Computed values

HfP in Fm-3m was studied in r2SCAN+rVV10, where its density equals 9.83 g/cm³, its cohesive energy of the solid equals 6.50 eV atom⁻¹ and its DOS at E_F equals 0.398 per eV per atom. Measurements on HfP (hexagonal, P63/mmc) find a density of 9.78 g/cm³ (theoretical density). ScNiZn₃Bi₄ intermetallic in P3 was studied in r2SCAN+rVV10, where its volume equals 23.2 A^3/atom.